First-principles data

formula  symmetry  theory  result  measured
trigonal PaOF$_{3}$  P3  r²SCAN+rVV10  crystallographic density D$_{x}$ 5.16 g/cc; energy relative to competing phases 45 meV/atom; crystal binding energy relative to isolated atoms 6.42 eV per atom  -
tetragonal PbICl  P4/nmm  r²SCAN+rVV10  crystallographic density D$_{x}$ 6.74 g/cc; energy relative to competing phases 15 meV/atom; crystal binding energy relative to isolated atoms 3.05 eV per atom  -
SbSeI  Pnma  optB86b-vdW  crystallographic density D$_{x}$ 5.39 g/cc; energy relative to competing phases 35 meV/atom  density 5.8 g/cm³ (single crystal)
LiScPdIn  F-43m  DFT-PBE  crystallographic density D$_{x}$ 6.37 g/cc; energy relative to competing phases -6 meV/atom; crystal binding energy relative to isolated atoms 3.57 eV per atom; density of states at the Fermi energy 0.79 per eV per atom  -
tetragonal Cu$_{2}$Mn$_{3}$Te$_{4}$  I$\bar{4}$2m  r²SCAN+rVV10  crystallographic density D$_{x}$ 5.80 g/cc; energy relative to competing phases 48 meV/atom; crystal binding energy relative to isolated atoms 3.54 eV per atom  -
ThTaO4Cl  C2/m  DFT-r2SCAN  crystallographic density D$_{x}$ 6.39 g/cc; energy relative to competing phases 72 meV/atom; crystal binding energy relative to isolated atoms 7.06 eV per atom  -
monoclinic UNbO$_{4}$(OH)$_{2}$  P2$_{1}$  r²SCAN+rVV10  crystallographic density D$_{x}$ 5.92 g/cc; crystal binding energy relative to isolated atoms 6.00 eV per atom  -
bcc Sb  -  DFT-PBE  crystallographic density D$_{x}$ 7.42 g/cc; energy relative to competing phases 239 meV/atom; crystal binding energy relative to isolated atoms 2.46 eV per atom; density of states at the Fermi energy 0.64 per eV per atom  Sb (R-3m): cohesive energy 265 kJ/mol (0 K); Sb (trigonal, R-3m): density 6.62 g/cm³ (293 K)